Computed values

According to r2SCAN, MgAu2Zn4 (space group R-3m) has a permittivity at 633 nm (ε1) of -14 and a permittivity at 633 nm (ε2) of 10.

At the r2SCAN level, CoTaZr (space group Fddd, orthorhombic) shows a permittivity at 633 nm (ε1) of -5.6 and a permittivity at 633 nm (ε2) of 24.

At the r2SCAN level, Pt2BaAs2 (space group P21/m, monoclinic) shows a permittivity at 633 nm (ε1) of -2.3 and a permittivity at 633 nm (ε2) of 11.

According to r2SCAN, SnYCa2O (space group P4/mmm, tetragonal) has a permittivity at 633 nm (ε1) of 5.8 and a permittivity at 633 nm (ε2) of 5.5.

According to r2SCAN, TlSr (space group Pm-3m, cubic) has a permittivity at 633 nm (ε1) of -9.6 and a permittivity at 633 nm (ε2) of 6.0.

According to r2SCAN+rVV10, BaLaNi2Sb2 (space group P-3m1) has a permittivity at 633 nm (ε1) of 0.06 and a permittivity at 633 nm (ε2) of 10.

At the r2SCAN level, YCa2SrS4 (space group P2/m, monoclinic) shows a permittivity at 633 nm (ε1) of 1.9 and a permittivity at 633 nm (ε2) of 0.58.

According to r2SCAN, Ta2Hf (space group P63/mmc, hexagonal) has a permittivity at 633 nm (ε1) of 3.9 and a permittivity at 633 nm (ε2) of 27.

According to r2SCAN+U, Rh4Cu3BaO12 (space group Im-3, cubic) has a permittivity at 633 nm (ε1) of 11 and a permittivity at 633 nm (ε2) of 6.6.

At the r2SCAN level, In3Pd4La (space group R-3m, rhombohedral) shows a permittivity at 633 nm (ε1) of -9.1 and a permittivity at 633 nm (ε2) of 7.6.

At the r2SCAN level, Ag8OF6 (space group R-3, rhombohedral) shows a permittivity at 633 nm (ε1) of 5.4 and a permittivity at 633 nm (ε2) of 3.1.

According to r2SCAN, TiPdCuSn (space group F-43m) has a permittivity at 633 nm (ε1) of 4.6 and a permittivity at 633 nm (ε2) of 14.